Simulation summary

HSEsol gives In substituting for Ag in PtAgCu8Al2 (P1) (1 in 4) a DOS within ~0.4 eV of E$_F$ of 0.235 states/eV per atom. HISS predicts that the (1 0 0) facet of YScAg$_4$ (Cmmm, #65) (5.1 Å thick film) has a DOS within ~0.2 eV of E$_F$ of 0.585 states/eV per atom. LDA predicts that Cs2Mg2Zn6AsP5 (Fmm2) (remark: doubtful: it includes the strain energy of another functional's geometry) has an E$_{mix}$ (ref. CsMgZn$_3$As$_3$ and CsMgZn$_3$P$_3$, both Pmm2) of 7.498 meV per atom. r2SCAN+rVV10 gives BaMgPt$_2$Al (I$\bar{4}$m2, #119) a DOS within ~0.4 eV of E$_F$ of 0.429 states/eV per atom. PBEsol gives Hf$_2$CuZn$_6$ (P$\bar{3}$m1, #164) a DOS within ~0.4 eV of E$_F$ of 0.599 states/eV per atom. optB88-vdW predicts that the (1 1 0) facet of Ir$_2$ZnAl (Fm$\bar{3}$m, #225) (12.7 Å thick film) (remark: doubtful) has a DOS within ~0.2 eV of E$_F$ of 0.512 states/eV per atom. MS-B86bl predicts that ordered Hf$_3$Al$_{0.5}$In$_{0.5}$P (Amm2, #38) has a DOS within ~0.4 eV of E$_F$ of 0.633 states/eV per atom. HSE06 predicts that BaZrIr (P4/nmm, #129) has a DOS within ~0.2 eV of E$_F$ of 0.791 states/eV per atom.